Computed values

A C atom (in C12H14O3Y; bonded to 3 C and Y; C-C 1.41 to 1.50 Å, C-Y 2.69 Å) of the adsorbed product of the step O-Y(MeCp)2* + O3 → O-Y(MeCp)(MeCpO3)* (earlier: Y(MeCp)3 binds at O-H and loses MeCp as MeCpH) on SiO₂(101) (α-cristobalite, single SiOH: 4.9 nm⁻²) (surface coverage 0.61 nm⁻²) was studied in PBEsol ΔSCF on r2SCAN+rVV10 geometries (remark: not checked against measurements; the product may have lower forms), where its core-level C 1s binding-energy shift (relative to C bonded to 3 C and Y in gaseous Y(MeCp)3) equals -0.22 eV. Within PBEsol ΔSCF on r2SCAN+rVV10 geometries, a C atom (bonded to 2 H, C and Al; C-C 1.54 Å, C-Al 2.01 Å) of intact adsorbed AlEt3 on a-HfO₂ (6.7 F/nm²) (surface coverage 0.84 nm⁻²) (remark: not checked against measurements; one small patch, and a learned potential made the glass; the surface is metastable, as it has a lower form) is found to have a C 1s binding energy shift relative to C bonded to 2 H, C and Al in gas-phase triethylaluminum of -0.54 eV.